## Ir (Fm-3m), Mo impurity on the (111) surface, unreconstructed vicinal (332) surface, close-packed B-type steps (triangular microfacet), terrace width 12.5 Å, one Mo atom per 8.1 Å of step length
DFT-PBEsol results
remark: the same calculation in r2SCAN+rVV10 missed its lab check
energetic preference for the best step site over the best terrace site (positive for accumulation at steps): 0.33 eV
change in step energy per unit length on moving Mo from the terrace to the step: -40 meV/Å
log10 enrichment factor of the preferred step site over the preferred terrace site from dilute-limit Boltzmann statistics at 25 °C: 5.6
log10 enrichment factor of the preferred step site over the preferred terrace site from dilute-limit Boltzmann statistics at 200 °C: 3.5
log10 enrichment factor of the preferred step site over the preferred terrace site from dilute-limit Boltzmann statistics at 400 °C: 2.5